ordered Cs0.5Li1.5Pt3 (P-62m, hexagonal); DFT (r2SCAN); mass per unit volume: 11.21 g/cm^3; cohesive energy of the solid: 4.48 eV per atom; electronic DOS g(EF): 0.287 per eV per atom
Hf2P3Se (P4/nmm, tetragonal); r²SCAN+rVV10; mass per unit volume: 8.23 g/cm^3; formation energy with respect to competing phases: 48 meV per atom; cohesive energy of the solid: 5.57 eV per atom; electronic DOS g(EF): 0.23 per eV per atom
Ce3Ni2B2N3 (I4/mmm, tetragonal); r²SCAN+rVV10; mass per unit volume: 7.79 g/cm^3; formation energy with respect to competing phases: -6 meV per atom; cohesive energy of the solid: 6.25 eV per atom; electronic DOS g(EF): 0.60 per eV per atom
ordered TlI0.5Cl0.5 (P4/mmm, tetragonal); r²SCAN+rVV10; mass per unit volume: 7.45 g/cm^3; formation energy with respect to competing phases: 21 meV per atom; cohesive energy of the solid: 2.82 eV per atom
K2ZrBr2Cl4 (P4/mnc); r²SCAN+rVV10; mass per unit volume: 3.03 g/cm^3; formation energy with respect to competing phases: 1 meV per atom; cohesive energy of the solid: 3.93 eV per atom
CsRh2P2 (I4/mmm, tetragonal); DFT (PBE); mass per unit volume: 5.86 g/cm^3; cohesive energy of the solid: 4.59 eV per atom; electronic DOS g(EF): 0.30 per eV per atom
CaTi(BO3)2 (P-31c, trigonal); DFT (r2SCAN); mass per unit volume: 3.25 g/cm^3; formation energy with respect to competing phases: 15 meV per atom; cohesive energy of the solid: 6.66 eV per atom
ScZrCu4Sn2 (P-6m2, hexagonal); DFT (PBE); mass per unit volume: 7.56 g/cm^3; formation energy with respect to competing phases: 18 meV per atom; cohesive energy of the solid: 4.18 eV per atom; electronic DOS g(EF): 0.26 per eV per atom